Computed values

free-standing Hf0.5Zr0.5O2 slab (parent phase: monoclinic P21/c, orientation: (111), cation layers: 6), Hf and Zr in alternate planes, bare, doped with 1 Ti for Hf per 49 Å² cell, dopants in the middle layers; r2SCAN on r2SCAN+rVV10 geometries (remark: not checked against measurements); solution energy E_sol referenced to rutile-phase TiO2 and monoclinic HfO2: 0.327 eV per Ti; absolute value of the change in the vacuum potential jump on dopant incorporation: 0.21 eV